crystal & space group & case & method & remark & result \\
\hline
sperrylite (platinum diarsenide) & - & at a temperature of 600 K & DFT (r2SCAN) & - & frequency ω at which the normalized cumulative κ$_{L}$ of 100 nm grains reaches 50% 82 cm⁻¹; frequency ω at which the normalized cumulative κ$_{L}$ of 100 nm grains reaches 90% 155 cm⁻¹ \\
CaMgIn$_{4}$S$_{8}$ & R3m, No. 160 & p-type carriers & r2SCAN + SOC & The undoped crystal's own electrons and holes change the coefficient by 10 μV/K or more up to 10¹⁸ per cm³ at 900 K, and the second set's often at heavier doping and lower temperature too. Those values hang on the gap, and on giving electrons and holes the same relaxation time. r2SCAN usually makes a gap too narrow. HSE06 gives these bands a gap of 1.52 eV & maximum PF/τ at 300 K 17 ×10¹⁰ W/(m K² s); maximum PF/τ at 600 K 28 ×10¹⁰ W/(m K² s); maximum PF/τ at 900 K 34 ×10¹⁰ W/(m K² s) \\
NH$_{4}$Ga(NH$_{3}$)F$_{4}$ & C2/m, No. 12 & - & hybrid DFT (HSE06) & - & ε$_{∞}$ 2.18; n 1.48; birefringence δ 0.012; sub-bandgap reflectance 0.037; electronic polarisability 7.35 Å³ per formula unit \\
SrPdSi & P213 & - & DFT (r2SCAN) & - & highest phonon energy ħω_max 44 meV \\